Computed values

According to PBEsol ΔSCF on r2SCAN+rVV10 geometries, a surface Zr atom (bonded to 6 O, and to Cl of the adsorbate; 1.6 Å below the adsorbate-free surface's top heavy atom; one of 2 alike) beside the adsorbed product of the step O-H* + BCl3 → O-BCl2* + HCl on hydroxylated monoclinic ZrO2(-111) surface (4.5 bridging OH/nm²) (at a coverage of 0.75/nm²) (remark: its lab check passed, but had no case like this; its calibration, in a metal, may not carry over; the product may have lower forms; less sure for a transition metal in a compound) has a Zr 3d5/2 core ionization energy (relative to the vacuum level of the surface with no adsorbate, calibrated using one experimental peak) of 185.86 eV.